Computed values

HSE run on V2CSb (P63/mmc) finished: formation energy = -0.38 eV atom⁻¹
rev-vdW-DF2 run on CuAu2PdIn (P3m1) (remark: doubtful: it includes the strain energy of another functional's geometry) finished: formation energy = -0.03 eV atom⁻¹
WC run on Mg4LaY (F-43m) finished: formation energy = -0.09 eV atom⁻¹
r²SCAN run on MgCdSn2As4 (I-4) finished: formation energy = -0.31 eV atom⁻¹